BaPd2As2 (#139), r2SCAN-relaxed structure by r2SCAN + Boltzmann transport with a constant relaxation time (remark: this method missed its lab check on Hall coefficients for a constant mean free path; a component's sign depends on the scattering that is assumed; so anisotropic that a polycrystal's value can lie far from the mean) => ordinary low-field Hall coefficient RH for B ∥ a at 295 K (negative for electrons) 0.116 ×10⁻¹⁰ m³/C, ordinary Hall coefficient R0 in the low-field limit (T = 295 K, H ∥ c, negative for electrons) 1.98 ×10⁻¹⁰ m³/C, ordinary Hall coefficient R0 in the weak-field limit at 295 K, averaged over directions (negative for electron-like carriers) 0.737 ×10⁻¹⁰ m³/C
Ta4AlC3 MAX phase, r2SCAN-relaxed structure by HSE06 + Boltzmann transport with a constant mean free path (remark: the same calculation in r2SCAN missed its lab check) => ordinary low-field Hall coefficient RH for B ∥ a at 295 K (negative for electrons) -10.2 ×10⁻¹⁰ m³/C, ordinary Hall coefficient R0 in the low-field limit (T = 295 K, H ∥ c, negative for electrons) -0.079 ×10⁻¹⁰ m³/C, ordinary Hall coefficient R0 in the weak-field limit at 295 K, averaged over directions (negative for electron-like carriers) -6.82 ×10⁻¹⁰ m³/C
Ni3Sn-type La3Al (P63/mmc), r2SCAN structure by PBEsol + Boltzmann transport with a constant relaxation time (remark: the same calculation in r2SCAN missed its lab check on Hall coefficients for a constant mean free path; a component's sign depends on the scattering that is assumed) => ordinary low-field Hall coefficient RH for B ∥ a at 295 K (negative for electrons) 0.064 ×10⁻¹⁰ m³/C, ordinary Hall coefficient R0 in the low-field limit (T = 295 K, H ∥ c, negative for electrons) -3.31 ×10⁻¹⁰ m³/C, ordinary Hall coefficient R0 in the weak-field limit at 295 K, averaged over directions (negative for electron-like carriers) -1.06 ×10⁻¹⁰ m³/C
rhombohedral Cu9S5, r2SCAN-relaxed structure by r2SCAN + Boltzmann transport with a constant relaxation time (remark: this method missed its lab check on Hall coefficients for a constant mean free path; so anisotropic that a polycrystal's value can lie far from the mean) => ordinary low-field Hall coefficient RH for B ∥ a at 295 K (negative for electrons) 8.42 ×10⁻¹⁰ m³/C, ordinary Hall coefficient R0 in the low-field limit (T = 295 K, H ∥ c, negative for electrons) 11.3 ×10⁻¹⁰ m³/C, ordinary Hall coefficient R0 in the weak-field limit at 295 K, averaged over directions (negative for electron-like carriers) 9.39 ×10⁻¹⁰ m³/C
Zr5Sn3 (P63/mcm), r2SCAN structure by LAK + Boltzmann transport with a constant relaxation time (remark: the same calculation in r2SCAN missed its lab check on Hall coefficients for a constant mean free path; a component's sign depends on the scattering that is assumed) => ordinary low-field Hall coefficient RH for B ∥ a at 295 K (negative for electrons) 1.43 ×10⁻¹⁰ m³/C, ordinary Hall coefficient R0 in the low-field limit (T = 295 K, H ∥ c, negative for electrons) 15.2 ×10⁻¹⁰ m³/C, ordinary Hall coefficient R0 in the weak-field limit at 295 K, averaged over directions (negative for electron-like carriers) 6.02 ×10⁻¹⁰ m³/C
La2Ru3Ge5 (Ibam), r2SCAN structure, axes c < a < b by HSE06 + Boltzmann transport with a constant relaxation time (remark: the same calculation in r2SCAN missed its lab check on Hall coefficients for a constant mean free path; so anisotropic that a polycrystal's value can lie far from the mean) => ordinary low-field Hall coefficient RH for B ∥ a at 295 K (negative for electrons) 16.0 ×10⁻¹⁰ m³/C, ordinary RH (B ∥ b, B → 0, 295 K) 42.0 ×10⁻¹⁰ m³/C, ordinary Hall coefficient R0 in the low-field limit (T = 295 K, H ∥ c, negative for electrons) -5.96 ×10⁻¹⁰ m³/C, ordinary Hall coefficient R0 in the weak-field limit at 295 K, averaged over directions (negative for electron-like carriers) 17.4 ×10⁻¹⁰ m³/C
half-Heusler MgNiSb (#216) by r2SCAN + Boltzmann transport with electron-phonon scattering (remark: this method missed its lab check on Hall coefficients for a constant mean free path) => initial slope dρ_H/dB of the ordinary Hall resistivity at 295 K (negative if electron-like) 1.93 ×10⁻¹⁰ m³/C, 295 K carrier Hall mobility (phonon scattering only) 23 cm² V⁻¹ s⁻¹
dihafnium sulfide (#194), r2SCAN-relaxed structure by HSE06 + Boltzmann transport with a constant mean free path (remark: the same calculation in r2SCAN missed its lab check) => ordinary low-field Hall coefficient RH for B ∥ a at 295 K (negative for electrons) -15.7 ×10⁻¹⁰ m³/C, ordinary Hall coefficient R0 in the low-field limit (T = 295 K, H ∥ c, negative for electrons) 2.17 ×10⁻¹⁰ m³/C, ordinary Hall coefficient R0 in the weak-field limit at 295 K, averaged over directions (negative for electron-like carriers) -9.71 ×10⁻¹⁰ m³/C